RPBE run on SrHfRu4Si4 (strontium hafnium ruthenium silicide) (C2/m, monoclinic), -1.6% equibiaxial strain in (010) finished: electronic density of states near the Fermi level (within about 0.2 eV) = 0.473 states/eV per atom
DFT-PBEsol run on MgZn3Te4 (Cm) finished: mean distance between the tellurium site and the 4 closest atoms = 2.667 Å